Computed values

- Br₂Cl₄KPbRbSn in P1̄, No. 2, (100) surface plane: r²SCAN+rVV10 surface energy per unit area 0.21 J/m2
- MgNi₄Zr in F4̄3m, No. 216, (110) surface plane, spin-unpolarized: r2SCAN surface energy per unit area 2.16 J/m2
- IrPt₂Ti in P4/mmm, No. 123, (111) surface plane: r2SCAN surface energy per unit area 2.26 J/m2
- IrOsY in Imma, No. 74, (101) surface plane: r2SCAN surface energy per unit area 2.09 J/m2
- GaSbTe in Pnma, No. 62, (201) surface plane: r2SCAN (remark: may be polar) surface energy per unit area 0.40 J/m2
- Y2CdGa3Ge in P21/m, (001) surface: r2SCAN surface energy per unit area 0.74 J/m2
- Cd₂GeTe₄ in P4̄2m, No. 111, (201) surface plane: r²SCAN+rVV10 (remark: perhaps lowered by a distortion) surface energy per unit area 0.45 J/m2
- LaO₆SrTaZn in P2₁, No. 4, (011) surface plane: r2SCAN (remark: may be polar) surface energy per unit area 1.67 J/m2
- PdRaSi in P2₁3, No. 198, (110) surface plane: r2SCAN surface energy per unit area 0.78 J/m2
- FeN₂W in P6₃/mmc, No. 194, (0001) surface plane: r2SCAN surface energy per unit area 2.19 J/m2
- AsBiO₃ in Pna2₁, No. 33, (011) surface plane: r2SCAN (remark: may be polar) surface energy per unit area 0.48 J/m2
- C₂HfTa in Fd3̄m, No. 227, (100) surface plane: r2SCAN surface energy per unit area 1.79 J/m2
- HZO in P4̄m2, No. 115, (101) surface plane: r2SCAN surface energy per unit area 1.29 J/m2
- Ba4Zn4Ge19 in I-43m, (211) surface: r2SCAN (remark: may be polar) surface energy per unit area 0.87 J/m2
- magnesium metavanadate in C2/m, No. 12, (201̄) surface plane: r2SCAN surface energy per unit area 0.52 J/m2
- Cd₂F₁₀O₂Rb₄W in Pm, No. 6, (001) surface plane: r²SCAN+rVV10 surface energy per unit area 0.39 J/m2
- Al₃C₃Sc in Pnma, No. 62, (111) surface plane: r²SCAN+rVV10 surface energy per unit area 2.29 J/m2
- lanthanum trialuminide in P6₃/mmc, No. 194, (0001) surface plane: r2SCAN surface energy per unit area 1.07 J/m2
- Hf₂Ir₂Rh₅Sb₇Ta₄ in C2, No. 5, (111̄) surface plane: r2SCAN (remark: may be polar) surface energy per unit area 1.78 J/m2
- IrMg in Pm3̄m, No. 221, (211) surface plane: r²SCAN+rVV10 surface energy per unit area 2.12 J/m2
- Ba₂O₅W in Pnma, No. 62, (100) surface plane: r2SCAN surface energy per unit area 0.59 J/m2
- double perovskite InO₆SbSr₂, (010) surface plane: r2SCAN surface energy per unit area 1.40 J/m2
- In₃Pt₂ in P3̄m1, No. 164, (0001) surface plane: r2SCAN surface energy per unit area 1.03 J/m2
- CoGeSb in P2₁/c, No. 14, (100) surface plane: r2SCAN surface energy per unit area 1.03 J/m2